Calculated properties

formula, case, theory, remark, core-level Zr 3d5/2 binding-energy shift (relative to the substrate's own line) [eV], initial-state part of the Zr 3d5/2 shift (relative to the substrate's own line) [eV], final-state (screening) part of the Zr 3d5/2 shift (relative to the substrate's own line) [eV]
clean monoclinic ZrO2(-111) slab, "surface Zr atom (bonded to 5 O, and to I of the adsorbate; 0.8 Å below the adsorbate-free surface's top heavy atom) beside reacted TiI4 (split into I3Ti (on O and Zr) and I (on Zr)), coverage 0.75 per nm²", r2SCAN ΔSCF on r2SCAN+rVV10 geometries, "its lab check passed, but had no case like this; other products may be lower; less sure for a transition metal in a compound", -0.15, -0.22, 0.07